Computed values

[TASK on r2SCAN+rVV10 geometries] MFM capacitor at V = 0 (film: Pca21 Hf0.5Zr0.5O2 (001), both electrodes: TaN (111) with Ta termination), 8 cation planes thick, ordered alloy, rock-salt TaN strained to fit the film, abrupt single-domain model, polarization counted from cubic fluorite, with 1 O removed for each outermost cation at its top interface, polarized away from the top interface (remark: the same calculation in HSE06 missed its lab check): electron injection barrier at the electrode from which the polarization points away = 1.86 eV, n-type SBH (polarization into the interface) = 2.19 eV, hole barrier height for polarization directed away from the interface = 3.49 eV, Φ_p (P pointing toward the interface) = 3.16 eV
[BEEF-vdW on rev-vdW-DF2 geometries] bare Mo(110) substrate, ordered monolayer of the amine C6H7N (R-NH2 → RNH2*, R = phenyl) (remark: not checked against measurements; a small difference, which magnifies errors): incremental reaction energy per added molecule (4.09 → 4.77 nm⁻², negative if exothermic) = -0.7 eV
[LDA on rescaled PBEsol geometries] cobalt (space group Fm-3m, #225), step edge parallel to [011] between (100) terraces, unreconstructed, one layer high, from the vicinal (3 -1 1) surface with terraces 3.7 Å wide (remark: such dipoles came out smaller than the few measured ones): dipole moment per step-edge period μ_step (positive for a work function decrease) = 0.061 D
[transition-state theory with Eckart tunneling on ωB97M-V//ωB97X-D3(BJ)] protonolysis reaction SiH2ClCH3(g) + H2(g) → SiH3Cl(g) + CH4(g) (remark: this method missed its lab check on rates): log10 rate constant (cm3 molecule-1 s-1, 100 °C, high-P limit) = -51.0, log10 rate constant (cm3 molecule-1 s-1, 200 °C, high-P limit) = -42.9, log10 rate constant (cm3 molecule-1 s-1, 300 °C, high-P limit) = -37.6, log10 rate constant (cm3 molecule-1 s-1, 400 °C, high-P limit) = -33.8
[r2SCAN+rVV10] amorphous SiO2 with OH (rearranged, 2.8 HF adsorbed per nm²), 1.45 nm² cell (remark: a rebuilt layer, which a real surface needn't reach; one patch of a glass that a learned potential made): ΔV_vac relative to the unmodified surface, referenced to the bulk-like potential in the slab interior = 0.49 eV
[G0W0@ωB97X-D3(BJ)//ωB97X-D3(BJ)] gaseous CoCp(SMe2), name: (cyclopentadienyl)(dimethyl sulfide)cobalt (remark: not checked against measurements): binding energy of the occupied level numbered 1 from the HOMO, degenerate sets counted once = 5.9 eV, binding energy of the occupied level numbered 2 from the HOMO, degenerate sets counted once = 6.2 eV, binding energy of the occupied level numbered 3 from the HOMO, degenerate sets counted once = 6.7 eV, binding energy of the occupied level numbered 4 from the HOMO, degenerate sets counted once = 6.8 eV, binding energy of the occupied level numbered 5 from the HOMO, degenerate sets counted once = 7.7 eV, binding energy of the occupied level numbered 6 from the HOMO, degenerate sets counted once = 7.9 eV
[r2SCAN+rVV10] OH-terminated m-ZrO2(001) (7.5 bridging OH nm⁻²), N atom (in C8H24N4Ta; bonded to 2 C and Ta; one of 2 alike) of the adsorbed product of the step O-H* + Ta(NMe2)5 → O-Ta(NMe2)4* + HNMe2, coverage 0.93 per nm² (remark: the product may have lower forms): shortest N–C bond length = 1.45 angstrom, maximum N–C bond length = 1.46 angstrom, N–Ta bond length = 2.03 angstrom, z − z(top heavy atom of the adsorbate-free surface) = 3.2 angstrom
[r2SCAN] non-crystalline In-Zn oxide of metal composition In:Zn = 1:1, In atom (bonded to 5 O; 2.95 Å from the defect) at interstitial H (charge -1; as a hydroxyl; nearest metals Zn at 2.5 Å, Zn at 2.5 Å, In at 2.6 Å, In at 2.9 Å and In at 3.1 Å) (remark: not checked against measurements; a learned potential made the glass; it may ionize in a larger cell; metals trap two of the electrons, and in HSE06 such forms are almost never as stable as charge +1; includes a lasting rearrangement of the glass; without the cell's charged background, about 0.2 eV higher per unit of positive charge; with the core hole its sign may differ): initial-state In 1s core-level shift (CLS) from the mean In binding energy in the defect-free film = 0.06 eV, initial-state In 1s core-level binding energy shift relative to the same atom in the defect-free structure = 0.20 eV
[rev-vdW-DF2] bare Ta(110), ordered monolayer of the carboxylic acid C12H24O2 (R-COOH → RCOO* + ½ H2, R = undecyl), 5.21 molecules per nm², 2 per cell (remark: not checked against measurements): work function of the bare surface = 5.02 eV
[r2SCAN] TaN (space group P-6m2), cleavage through a sheet of interstitial O in the (10-10) plane, WC-type structure, 2.95 O per nm² or 1 per 4 primitive cells of the plane, neutral cell, cut between atomic planes 1.70 Å apart, with N outermost on one side and Ta on the other (remark: r2SCAN probably overstates the clean faces' magnetism): cleavage stress σ at an opening of 0.25 Å (unrelaxed) = 44.4 GPa, cleavage stress σ at an opening of 0.45 Å (unrelaxed) = 51.9 GPa, cleavage stress σ at an opening of 0.65 Å (unrelaxed) = 48.4 GPa, cleavage stress σ at an opening of 0.9 Å (unrelaxed) = 36.7 GPa, cleavage stress σ at an opening of 1.4 Å (unrelaxed) = 11.1 GPa, cleavage stress σ at an opening of 2.2 Å (unrelaxed) = 2.98 GPa
[binary-encounter-Bethe (BEB) theory on G0W0 levels//ωB97X-D3(BJ)] gaseous IrI, name: iridium monoiodide (remark: not checked against measurements): total electron ionization (EI) cross-section maximum = 13.3 Å², energy of the electron-impact ionisation cross-section maximum = 58 eV
[RPBE//rev-vdW-DF2] reaction Ru(dmpd)2* → Ru(dmpd)* + dmpd* on Ru(0001) precovered with 1.3 dmpd per nm², 1.59 nm² cell, dmpd: 2,4-dimethylpentadienyl (remark: the clean surface's value is doubtful; the clean surface was searched harder than the layer; the saddle is mainly another motion than the bond's breaking; it binds differently on the clean surface): ΔE_a,app (covered − clean), with gas-phase reference states = 1.85 eV
[HSE06] SiO2 layer on Si0.5Ge0.5(001) strained to match silicon in-plane, Si dangling bond (backed by two Si and one Ge, a model of the Pb1 centre) with added F near the interface, 1.0 Å into the Si0.5Ge0.5 from interface 1 (remark: one site in one model; the site was built around H, so may be tight; a lower structure may be missing; not checked against measurements): energy change upon passivation, with atoms supplied by or released as F2 molecules and the Fermi energy at the center of the Si0.5Ge0.5 bandgap (negative when exothermic) = -4.57 eV, ΔE_r of passivation by HF releasing 1/2 H2 (ΔE_r < 0 exothermic), E_F = midgap of Si0.5Ge0.5 = -1.66 eV
[r2SCAN] HZO (space group Pc, #7), substitutional F impurity at the O site next to a substitutional Y impurity at the Hf site (F_O–Y_Hf), polar orthorhombic phase, Hf and Zr in alternate (001) planes, charge -2, on the O site with 2 Zr at 2.04 to 2.16 Å and 1 Hf at 2.13 Å: net Bader charge of one hafnium atom located 5.3 Å from the centre of the defect = 2.37 e, net Bader charge of one zirconium atom located 5.7 Å from the centre of the defect = 2.55 e
[RPBE on r2SCAN geometries] initially bare wurtzite ZnO(10-10), then modified (O replaced by 2 Cl: 1.5 per nm²), recoil ejection of ZnCl from the surface, kick along the outward normal to the group ZnCl as a whole with ligands that it shared with its neighbours, which has 2 Zn-O, 1 Zn-Cl and 2 Cl-Zn bonds to the surface and whose Zn lies 2.85 Å below the highest atom, 1.34 nm² cell at 0 K (remark: not checked against measurements): single-point removal energy of neutral ZnCl with no geometry optimization = 4.89 eV
[r2SCAN] vacant O site near the interface of orthorhombic-phase HfO2(100) on amorphous SiO2, 4.4 Å into the amorphous SiO2 from interface 1, at a site bonded to 2 Si (remark: one site in one model; a metastable level in HSE06; not converged with the cell's size; the same calculation in HSE06 missed its lab check): position of the +2/+1 level above the valence-band top of orthorhombic HfO2 = 3.42 eV